DFT results

Task: estimate the r2SCAN result for an In atom (bonded to 5 O; 3.29 Å from the defect) at interstitial H (charge -1; as a hydroxyl; nearest metals Zn at 2.3 Å, Zn at 2.3 Å, Ga at 2.5 Å, Ga at 2.8 Å and In at 3.0 Å) in a-In–Ga–Zn–O with cation ratio In:Ga:Zn = 1:1:2 (remark: not checked against measurements; a learned potential made the glass; metals trap two of the electrons, and in HSE06 such forms are almost never as stable as charge +1; without the cell's charged background, about 0.2 eV higher per unit of positive charge; with the core hole its sign may differ).
Answer: initial-state indium 1s core-electron binding energy minus its mean value in the film without defects 0.14 eV and defect-induced initial-state shift in the In 1s binding energy of the same atom -0.13 eV

Q: What does r2SCAN give for an In atom (bonded to 6 O; 3.59 Å from the defect) at interstitial H (charge -1; as H on metal; nearest metals In at 1.9 Å, In at 2.2 Å, In at 2.5 Å, In at 3.4 Å and In at 3.6 Å) in a-In–Ga–Zn–O with cation ratio In:Ga:Zn = 10:1:1 (remark: not checked against measurements; a learned potential made the glass; usually not the lowest form at this charge; includes a lasting rearrangement of the glass; without the cell's charged background, about 0.2 eV higher per unit of positive charge; with the core hole its sign may differ)?
A: The initial-state indium 1s core-electron binding energy minus its mean value in the film without defects is -0.42 eV and the defect-induced initial-state shift in the In 1s binding energy of the same atom is 0.15 eV.

Q: What does r2SCAN give for an In atom (bonded to 5 O; 3.75 Å from the defect) at an O vacancy holding one H (charge -1; as H on metal; the missing O was bonded to 3 In; nearest metals In at 1.8 Å, In at 1.9 Å, In at 2.2 Å, In at 3.5 Å and In at 3.5 Å) in amorphous In<sub>2</sub>O<sub>3</sub> (remark: not checked against measurements; a learned potential made the glass; it may ionize in a larger cell; metals trap two of the electrons, and in HSE06 such forms are almost never as stable as charge +1; without the cell's charged background, about 0.2 eV higher per unit of positive charge; with the core hole its sign may differ)?
A: The initial-state indium 1s core-electron binding energy minus its mean value in the film without defects is 0.27 eV and the defect-induced initial-state shift in the In 1s binding energy of the same atom is -0.12 eV.

Task: estimate the r2SCAN result for an In atom (bonded to 5 O; to 6 O without the defect; 2.78 Å from the defect) at an O vacancy (charge 0; the missing O was bonded to 3 In and 1 Zn; nearest metals In at 1.5 Å, In at 2.0 Å, Zn at 2.8 Å, In at 2.8 Å and In at 3.3 Å) in amorphous InGaZnO<sub>4</sub> with a low mass density of 5.24 g cm⁻³ (remark: not checked against measurements; a learned potential made the glass; with the core hole its sign may differ).
Answer: initial-state indium 1s core-electron binding energy minus its mean value in the film without defects -0.52 eV and defect-induced initial-state shift in the In 1s binding energy of the same atom -0.06 eV